Cr4GeS8(110) surface (space group #216), outermost layer S (out of CrS2), subsurface CrS (out of CrS2) and Cr2GeS4 by DFT-r2SCAN → vertical relaxation of surface sulfur (negative towards the centre of the slab) -0.10 Å
VBeLa3S7(10-10) surface (space group #173), outermost layer La, subsurface S, S and BeS by DFT-r2SCAN → vertical relaxation of surface lanthanum (negative towards the centre of the slab) -0.32 Å
Li2GeO3 (space group Cmc21), (010) surface, ending in O over 2 Li by DFT-r2SCAN → vertical relaxation of surface oxygen (negative towards the centre of the slab) -0.12 Å
ThCr2Si2-type Co2LaSi2(001) surface, outermost layer a half layer of La, subsurface Si by DFT-r2SCAN → vertical relaxation of surface lanthanum (negative towards the centre of the slab) -0.29 Å